Calculations on Al$_{4}$IrNi$_{2}$Rh (P4/mmm) with r2SCAN meta-GGA yield a density of states within about 0.4 eV of the Fermi level of 0.388 states/eV per atom.

With BEEF-vdW, we obtain for Ag$_{12}$AuCu (Cmmm) a density of states within about 0.4 eV of the Fermi level of 0.261 states/eV per atom.

Calculations on a Sn substitutional on Nb in F$_{6}$Na$_{2}$Nb (P4$_{2}$/mnm) (sublattice concentration 1/4) with HSE06 hybrid DFT yield a density of states within about 0.4 eV of the Fermi level of 0.237 states/eV per atom.

With DFT (PBEsol), we obtain for a Pd substitutional on Cu (site 1 of 7) in Cu$_{7}$Ni$_{5}$ (P3m1) (4.76% Pd doping) a density of states within about 0.4 eV of the Fermi level of 0.960 states/eV per atom and a largest spin moment on one atom of 0.591 μB.

With BEEF-vdW, we obtain for a neutral In self-interstitial in CIn$_{2}$La$_{6}$ (Fm$\bar{3}$m) (simulation box of 36 atoms) a density of states within about 0.4 eV of the Fermi level of 1.064 states/eV per atom.

With HSEsol, we obtain for a W substitutional on Zr in HfSi$_{8}$TiZr$_{2}$ (Amm2) (sublattice concentration 1/8) (remark: doubtful: the cell isn't fully relaxed) a density of states within about 0.4 eV of the Fermi level of 0.251 states/eV per atom.

With r2SCAN+SOC, we obtain for Li substituting for Cu (site 2 of 2) in PtCu3 (I4/mmm) (1 in 24) a density of states within about 0.4 eV of the Fermi level of 0.374 states/eV per atom.

With r2SCAN meta-GGA, we obtain for a neutral C interstitial in CuPd (R$\bar{3}$m) (simulation box of 32 atoms) a density of states within about 0.4 eV of the Fermi level of 0.455 states/eV per atom.